Computed values

crystal  case  method  remark  energy of the heaped or upright form less the flat-lying form [eV]
a 6-atom W cluster on Ru(0001)  unreacted with the surface  RPBE  the same calculation in r2SCAN+rVV10 missed its lab check; a larger cell may hold a lower, longer shape  0.83
a 2-atom Ru cluster on bare RuO2(110)  unreacted with the surface  DFT-PBEsol  the same calculation in r2SCAN+rVV10 missed its lab check; rests on an intact structure that is metastable against reacting with the surface; the slab's magnetism may be an artefact  2.54
6-atom Sn cluster on bare β-Mo2N(001)  prior to any reaction with the substrate  DFT-PBEsol  the same calculation in r2SCAN+rVV10 missed its lab check  0.13
a 2-atom Rh cluster on monolayer WS2  unreacted with the surface  rev-vdW-DF2  the same calculation in r2SCAN+rVV10 missed its lab check  1.48
6-atom Sb cluster on H-passivated Si(111) with one H per surface Si atom  prior to any reaction with the substrate  rev-vdW-DF2  the same calculation in r2SCAN+rVV10 missed its lab check; rests on an intact structure that is metastable against reacting with the surface; the flat form isn't level  -1.74
Cu4/Ag(111)  prior to any reaction with the substrate  DFT-PBEsol  the same calculation in r2SCAN+rVV10 missed its lab check  0.44
W4 cluster adsorbed on clean alpha-Al2O3(0001)  prior to any reaction with the substrate  rev-vdW-DF2  the same calculation in r2SCAN+rVV10 missed its lab check; the flat form isn't level  -0.52
Cu4/Mo(110)  prior to any reaction with the substrate  r²SCAN+rVV10  this method missed its lab check  1.32
Co_3 on clean monoclinic HfO2(-111)  prior to any reaction with the substrate  r²SCAN+rVV10  this method missed its lab check; the heaped form may be barely stable, or a saddle  0.74
a 4-atom Cu cluster on monolayer MoTe2  unreacted with the surface  rev-vdW-DF2  the same calculation in r2SCAN+rVV10 missed its lab check  0.04
a 3-atom Mn cluster on monolayer h-BN  unreacted with the surface  rev-vdW-DF2  the same calculation in r2SCAN+rVV10 missed its lab check  -0.07
cluster of 6 Pt atoms on the bare TiN(100) surface  prior to any reaction with the substrate  r²SCAN+rVV10  this method missed its lab check; a larger cell may hold a lower, longer shape  0.19
Ti4/Ir(111)  prior to any reaction with the substrate  RPBE  the same calculation in r2SCAN+rVV10 missed its lab check  2.79
cluster of 6 Ta atoms on graphene  prior to any reaction with the substrate  rev-vdW-DF2  the same calculation in r2SCAN+rVV10 missed its lab check  -2.87
a 6-atom Mo cluster on Cu(111)  unreacted with the surface  DFT-PBEsol  the same calculation in r2SCAN+rVV10 missed its lab check; a larger cell may hold a lower, longer shape; rests on an intact structure that is metastable against reacting with the surface  0.25
cluster of 3 Ir atoms on the bare TaC(100) surface  prior to any reaction with the substrate  r²SCAN+rVV10  this method missed its lab check  1.24
2-atom Au cluster on bare β-Si3N4(0001)  prior to any reaction with the substrate  rev-vdW-DF2  the same calculation in r2SCAN+rVV10 missed its lab check; the surface is metastable, as it has a lower form; the flat form isn't level  0.68
clean W-terminated WC(0001) surface with an adsorbed Ag_5 cluster  prior to any reaction with the substrate  r²SCAN+rVV10  this method missed its lab check  0.66
Ir_5 cluster on the clean wurtzite ZnO(10-10) surface  prior to any reaction with the substrate  DFT-PBEsol  the same calculation in r2SCAN+rVV10 missed its lab check; a larger cell may hold a lower, longer shape; rests on an intact structure that is metastable against reacting with the surface; the flat form isn't level  0.31
Ir_3 on the (101) surface of α-cristobalite SiO2 bearing 4.9 F atoms per nm²  prior to any reaction with the substrate  rev-vdW-DF2  the same calculation in r2SCAN+rVV10 missed its lab check; rests on an intact structure that is metastable against reacting with the surface  -0.47
W_3 cluster on monolayer MoS2  prior to any reaction with the substrate  r²SCAN+rVV10  this method missed its lab check; rests on an intact structure that is metastable against reacting with the surface  0.14
Co_n cluster (n = 4) adsorbed on a 1T-phase PtSe2 monolayer  prior to any reaction with the substrate  r²SCAN+rVV10  this method missed its lab check; rests on an intact structure that is metastable against reacting with the surface; the heaped form may be barely stable, or a saddle; the flat form isn't level  -0.34
a 4-atom Ag cluster on Ta(110)  unreacted with the surface  RPBE  the same calculation in r2SCAN+rVV10 missed its lab check  1.12
Mn5/W(110)  prior to any reaction with the substrate  r²SCAN+rVV10  this method missed its lab check  1.48
a 6-atom Co cluster on bare NiAl(110)  unreacted with the surface  r²SCAN+rVV10  this method missed its lab check  0.22
cluster of 2 Pt atoms on the bare GaN(10-10) surface  prior to any reaction with the substrate  DFT-PBEsol  the same calculation in r2SCAN+rVV10 missed its lab check  1.72
cluster of 4 W atoms on the bare ZrN(100) surface  prior to any reaction with the substrate  DFT-PBEsol  the same calculation in r2SCAN+rVV10 missed its lab check  2.41
Mo_3 cluster on monolayer MoSe2  prior to any reaction with the substrate  DFT-PBEsol  the same calculation in r2SCAN+rVV10 missed its lab check; rests on an intact structure that is metastable against reacting with the surface; the flat form isn't level  0.14
a 4-atom Ir cluster on bare RuAl(110)  unreacted with the surface  r²SCAN+rVV10  this method missed its lab check; a larger cell may hold a lower, longer shape; the slab's magnetism may be an artefact  1.40
Al_4 on clean tetragonal W2N(001) (β-Mo2N structure)  prior to any reaction with the substrate  r²SCAN+rVV10  this method missed its lab check; the program warned about an electronic state; the slab's magnetism may be an artefact; the surface is metastable, as it has a lower form  1.66
a 4-atom W cluster on bare AlN(10-10)  unreacted with the surface  HSE06+D3(BJ)//r²SCAN+rVV10  the same calculation in r2SCAN+rVV10 missed its lab check; the program warned about an electronic state  0.62
cluster of 4 Ni atoms on the clean Ta termination of θ-TaN(0001)  prior to any reaction with the substrate  RPBE  the same calculation in r2SCAN+rVV10 missed its lab check  1.73